DFT results

* Co7Ge [Fm-3m]: GGA-PBEsol D(E) averaged from about 0.2 eV below to about 0.2 eV above E_F 1.281 states/eV per atom, DOS spin polarization near E_F -65.88 %, G_H 91.36 GPa, Young's modulus (Voigt–Reuss–Hill average) 242.7 GPa, single-crystal elastic constant C11 304.7 GPa, single-crystal elastic constant C12 200.3 GPa
* CoNi5 [P4/mmm], +1.6% uniaxial strain along [110]: HSE03 (remark: doubtful: the cell isn't fully relaxed) D(E) averaged from about 0.2 eV below to about 0.2 eV above E_F 0.388 states/eV per atom, DOS spin polarization near E_F -46.40 %, highest spin magnetic moment among all atomic sites 2.168 μB, strain energy 3.783 meV atom⁻¹, σ_uniaxial (tensile > 0) -1.816 GPa
* rock salt titanium monocarbide: SCAN D(E) averaged from about 0.2 eV below to about 0.2 eV above E_F 0.127 states/eV per atom
* MgAl2Ge2 [P-3m1]: WC D(E) averaged from about 0.2 eV below to about 0.2 eV above E_F 0.173 states/eV per atom
* Eu2Cu2In [Immm]: HSE06 hybrid DFT D(E) averaged from about 0.2 eV below to about 0.2 eV above E_F 0.442 states/eV per atom, DOS spin polarization near E_F -9.80 %, highest spin magnetic moment among all atomic sites 7.006 μB
* InB2As3 [Imm2]: GGA-PBEsol D(E) averaged from about 0.2 eV below to about 0.2 eV above E_F 0.054 states/eV per atom
* AlCo2Ga [Fm-3m]: SOGGA D(E) averaged from about 0.2 eV below to about 0.2 eV above E_F 0.576 states/eV per atom, average band velocity magnitude at E_F 2.807 10⁵ m/s
* MgY2In [Fm-3m], on the lattice of MgSc2In: r2SCAN meta-GGA D(E) averaged from about 0.2 eV below to about 0.2 eV above E_F 0.576 states/eV per atom, average band velocity magnitude at E_F 3.071 10⁵ m/s